DFT results

LiGa6Si (space group Imm2, orthorhombic) by AMSET without the carriers' screening of phonons (r2SCAN's bands fitted to HSE06's, with spin-orbit coupling) => ratio of POP to total scattering rate for holes in the pristine crystal at T = 900 K 90 %, AMSET p-type PF_best/PF_worst at 900 K and the optimal doping for the best axis 1.8, maximum p-type power factor along the best axis at 900 K from AMSET 66.7 μW/(cm K²), AMSET-predicted p-type electrical conductivity at a carrier density of 10¹⁹ cm⁻³ and T = 900 K 88 S/cm, μp from AMSET at 900 K and 10¹⁹ holes/cm³ 55 cm²/(V s)
SnGeSe2 (space group R3m, rhombohedral), temperature: 900, bands: hse06, carriers: holes, doping: 19 by AMSET without the carriers' screening of phonons (r2SCAN's bands fitted to HSE06's, with spin-orbit coupling) => ratio of POP to total scattering rate for holes in the pristine crystal at T = 900 K 60 %, polar optical phonon scattering rate of holes in the pure crystal at 900 K 111.3 per ps, AMSET-predicted p-type electrical conductivity at a carrier density of 10¹⁹ cm⁻³ and T = 900 K 67 S/cm, S (AMSET, p = 10¹⁹ cm⁻³, T = 900 K) 248 uV/K
NaBiTeSe (space group R-3m, rhombohedral) by AMSET without the carriers' screening of phonons (r2SCAN's bands fitted to HSE06's, with spin-orbit coupling) => ratio of POP to total scattering rate for holes in the pristine crystal at T = 900 K 95 %, AMSET p-type PF_best/PF_worst at 900 K and the optimal doping for the best axis 3.4, maximum p-type power factor along the best axis at 900 K from AMSET 19.6 μW/(cm K²), AMSET-predicted p-type electrical conductivity at a carrier density of 10¹⁹ cm⁻³ and T = 900 K 3 S/cm, μp from AMSET at 900 K and 10¹⁹ holes/cm³ 2 cm²/(V s)